{"formula": "adsorbed CH2CCHCCH on Ni/Si-terminated NiSi(111)", "xc": "r²SCAN+rVV10//rev-vdW-DF2", "remark": "the same calculation in rev-vdW-DF2 missed its lab check on binding energies", "Gibbs free energy change on adsorption (harmonic) at 200 °C and 10 Pa [eV]": -3.27, "Gibbs free energy change on adsorption (harmonic) at 300 °C and 10 Pa [eV]": -2.95, "Gibbs free energy change on adsorption (harmonic) at 400 °C and 10 Pa [eV]": -2.63}
{"formula": "Si-terminated Mo3Si(110) with an adlayer of NO", "case": "slab area 1.35 × 10⁻¹⁴ cm² per cell", "xc": "r²SCAN+rVV10//rev-vdW-DF2", "remark": "not checked against measurements; the surface itself rearranges; may be too high, as it was run without spin", "mean adsorption energy per adsorbate at 11.8 per nm² (negative values mean binding) [eV]": -1.90, "mean adsorption energy per adsorbate at 13.3 per nm² (negative values mean binding) [eV]": -1.71, "mean adsorption energy per adsorbate at 14.0 per nm² (negative values mean binding) [eV]": -1.64}
{"formula": "amorphous InGaZnO4 with a low mass density of 5.24 g cm⁻³", "case": "Ga atom (bonded to 5 O; to 4 O without the defect; 3.47 Å from the defect) at an O vacancy holding one H (charge -1; as H on metal; the missing O was bonded to 1 Ga and 2 Zn; nearest metals Zn at 1.3 Å, Zn at 1.6 Å, Ga at 1.7 Å, In at 3.1 Å and Zn at 3.5 Å)", "xc": "LAK on r²SCAN geometries", "remark": "such values missed their lab check; a learned potential made the glass; metals trap two of the electrons, and in HSE06 such forms are almost never as stable as charge +1", "C_Q (e²qQ/h) of ⁷¹Ga [MHz]": -19.9}
{"formula": "adsorbed CH3OH on Co/Si-terminated CoSi(100)", "xc": "r²SCAN+rVV10//rev-vdW-DF2", "remark": "the same calculation in rev-vdW-DF2 missed its lab check on binding energies; the slab's lower magnetic state isn't used", "Gibbs free energy change on adsorption (harmonic) at 200 °C and 10 Pa [eV]": 0.21, "Gibbs free energy change on adsorption (harmonic) at 300 °C and 10 Pa [eV]": 0.45, "Gibbs free energy change on adsorption (harmonic) at 400 °C and 10 Pa [eV]": 0.68}
{"formula": "a 2-atom Co cluster on graphene", "case": "lowest form found, unreacted with the surface", "xc": "r²SCAN+rVV10", "remark": "this method missed its lab check; the reference is hcp Co, though this method puts fcc lower", "energy per metal atom referenced to the bulk phase of the metal [eV]": 3.15}
{"formula": "gaseous WBr5", "case": "name: tungsten pentabromide", "xc": "r²SCAN-D4//ωB97X-D3(BJ)", "remark": "not checked against measurements", "ionization energy without geometry relaxation [eV]": 8.02, "adiabatic ionization energy [eV]": 8.01, "vertical electron affinity EA_v [eV]": 2.97, "AEA [eV]": 3.24, "first VDE of the corresponding monoanion [eV]": 3.28}
{"formula": "reaction NH3* + I* → NH2* + HI* on the Ru(0001) surface", "xc": "RPBE//rev-vdW-DF2", "remark": "not checked against measurements", "reaction energy E_rxn, non-interacting separate adsorbates [eV]": 2.23}
{"formula": "In-Ga-Zn oxide (amorphous, 2:1:1 metal atomic ratio)", "case": "metal with a share of the trapped electrons at an O vacancy (charge 0)", "xc": "HSE06 ΔSCF on r²SCAN geometries", "remark": "not checked against measurements; a learned potential made the glass; some sites may ionize in a larger cell; some sites include a lasting rearrangement of the glass", "avg. ΔBE(In 3d) (8 sites bonded to 5 O, vs. mean In BE of the defect-free film) [eV]": -0.48}